First-principles data

PBEsol on HSE06 geometries predicts that interstitial Ti in zinc-blende GaAs (F-43m) (charge +1, spin 3/2, about Td symmetry, nucleus: As with 4 Ga at 2.45 to 2.46 Å, 6.34 Å from the atom with the most spin, mean of 24 alike) has a ⁷⁵As NQCC of -3.20 MHz and an integrated spin magnetization in the atom's Voronoi volume of 0.004 electrons.